{"formula": "beta-InSe", "sg": "P63/mmc", "case": "-0.5% uniaxial strain along [11-20]", "xc": "rVV10", "volume [Å³/atom]": 30.8}
{"formula": "HfPtPdZn", "sg": "I-4m2, No. 119", "xc": "PET-OMat-S (machine-learned potential)", "shear modulus (Hill average) [GPa]": 41.09, "Young's modulus (Hill average) [GPa]": 113.8, "elastic constant C11 [GPa]": 172.9, "elastic constant C12 [GPa]": 153.8, "elastic constant C13 [GPa]": 155.4, "elastic constant C33 [GPa]": 237.4}
{"formula": "Ag2GaBSe2S2", "sg": "C2, No. 5", "xc": "HSE", "calculated band gap [eV]": 2.31}
{"formula": "SnGe2Si5", "sg": "P-42m, No. 111", "case": "[001] axis strained by +2%, remaining dimensions unchanged", "xc": "LAK", "energy relative to the unstrained cell [meV/atom]": 3.932, "uniaxial stress, positive in tension [GPa]": 2.730}